First-principles data

alpha-Al2O3 (R-3c, no. 167), osmium-on-aluminum substitution, charge 0, spin 1/2, about C3 symmetry, nucleus: Os with 6 O at 2.02 to 2.04 Å, part of the defect and with the most spin | HSE06 hybrid DFT (remark: transition-metal guests' couplings missed their lab check; much of the isotropic part may be the PAW potential's error; the PAW potential made test molecules' isotropic parts too large; the orbital term is left out, and may be large; the isotropic part lacks core polarization; in a test radical the isotropic part was over 25% off the all-electron value) | principal ¹⁸⁹Os hyperfine value (smallest in size): -147 MHz | principal ¹⁸⁹Os hyperfine value (middle in size): -386 MHz | principal ¹⁸⁹Os hyperfine value (largest in size): -386 MHz